DFT results

| crystal | symmetry | functional | screened Coulomb parameter N(E_F)⟨W⟩_FS |
|---|---|---|---|
| ScYSe₂ | R-3m | a calculation of the electrons' pair interaction (RPA screening on LDA's bands) | 0.29 |
| Tc₂Sc | Fd-3m | a calculation of the electrons' pair interaction (RPA screening on LDA's bands) | 0.32 |